When O substituting for one Si atom at a depth of 0.3 Å in Ni/Si-terminated NiSi(111) (O relaxes to an off-site position, axes chosen so that b < a < c) is calculated with RPBE on rescaled rev-vdW-DF2 geometries (remark: the same calculation in rev-vdW-DF2 missed its lab check on pure metals; reference state: a whole plane shifted sideways, so it may depend on the slab's size), the energy change on moving the impurity to this site from an equivalent site 4.9 Å below the surface is -2.71 eV.
When Li occupying an interstitial site at an APB on the (110) plane of aluminum arsenide (AlAs) (F4̄3m, no. 216) (after shear displacement parallel to the boundary plane, starting from the ideal structure, defect charge q = +1) is calculated with PBEsol on r²SCAN geometries (remark: not checked against measurements), the minimum segregation energy over the fault sites (E_seg < 0 when bound) is 0.063 eV and the ΔE_seg (most favorable site near the fault, negative = segregation favored) is -0.013 eV.
We ran RPBE on r²SCAN geometries on Fe substituting for Al at the (111) coherent twin boundary in aluminum (Al) (Fm3̄m, no. 225) (remark: not checked against measurements; the reference site may not be converged) and found that its segregation energy at the site closest to the fault plane (negative = bound) is 0.028 eV and its ΔE_seg (most favorable site near the fault, negative = segregation favored) is -0.004 eV.
We ran RPBE on r²SCAN geometries on Ru substituting for W at the (112) coherent twin boundary in tungsten (W) (Im3̄m, no. 229) (remark: not checked against measurements) and found that its segregation energy at the site closest to the fault plane (negative = bound) is -0.452 eV and its ΔE_seg (most favorable site near the fault, negative = segregation favored) is -0.562 eV.
We ran r2SCAN on Au-site Sc at the energy barrier top for 1/6[112̄] shear on (111) in gold (Au) (Fm3̄m, no. 225) (remark: not checked against measurements) and found that its segregation energy at the site closest to the fault plane (negative = bound) is 0.048 eV, its ΔE_seg (most favorable site near the fault, negative = segregation favored) is -0.009 eV and its change in fault energy per 1% of sites, estimated for a dilute random solid solution is 2.6 mJ/m².
When Fe substituting for Ag at the (111) coherent twin boundary in silver (Ag) (Fm3̄m, no. 225) is calculated with RPBE on r²SCAN geometries (remark: not checked against measurements; an electronic state is unsure), the segregation energy at the site closest to the fault plane (negative = bound) is 0.019 eV and the ΔE_seg (most favorable site near the fault, negative = segregation favored) is 0.005 eV.
When substitutional Br at a top-layer Si site of the Si-terminated IrSi(011) surface (Br relaxes to an off-site position, axes chosen so that b < a < c) is calculated with rev-vdW-DF2 (remark: this method missed its lab check on pure metals; reference state: a whole plane shifted sideways, so it may depend on the slab's size), the energy change on moving the impurity to this site from an equivalent site 4.5 Å below the surface is -2.88 eV.
We ran BEEF-vdW on rescaled rev-vdW-DF2 geometries on Ti in place of one Si atom 0.6 Å below the Ni-terminated δ-Ni2Si(100) surface (axes b < a < c) (remark: the same calculation in rev-vdW-DF2 missed its lab check on pure metals) and found that its energy change on moving the impurity to this site from an equivalent site 3.5 Å below the surface is 0.19 eV.
We ran r2SCAN on Al-site Ti at the (111) superlattice intrinsic stacking fault in scandium trialuminide (Al₃Sc) (Pm3̄m, no. 221) (one half-crystal displaced by 1/3[1̄1̄2] relative to the other) (remark: not checked against measurements) and found that its segregation energy at the site closest to the fault plane (negative = bound) is -0.173 eV and its change in fault energy per 1% of sites, estimated for a dilute random solid solution is -13.6 mJ/m².
We ran HSE06 on r²SCAN geometries (VASP) on calcium replacing gallium at the intrinsic stacking fault on the (111) plane in gallium phosphide (GaP) (F4̄3m, no. 216) (q = -1) (remark: not checked against measurements; uncertain by about 0.005 eV from the potential step across the fault) and found that its dopant segregation energy at the site closest to the fault plane, taken from the side of the polar fault with the lower dopant energy, negative values meaning segregation is favored is -0.178 eV.
When iron replacing aluminum at the intrinsic stacking fault on the (111) plane in aluminum nitride (AlN) (F4̄3m, no. 216) (q = 0) is calculated with HSE06 on r²SCAN geometries (remark: not checked against measurements), the segregation energy at the site closest to the fault plane (negative = bound) is 0.076 eV and the ΔE_seg (most favorable site near the fault, negative = segregation favored) is -0.003 eV.
When C in place of one Ti atom 2.2 Å below the TiN(100) surface (optimized geometry has C off its nominal site) is calculated with r²SCAN+rVV10 on rescaled rev-vdW-DF2 geometries (remark: the same calculation in rev-vdW-DF2 missed its lab check on pure metals; metastable, as a structure with a displaced host atom lies over 1 eV lower; reference state: run without spin, though it may be magnetic), the energy change on moving the impurity to this site from an equivalent site 4.2 Å below the surface is -0.14 eV.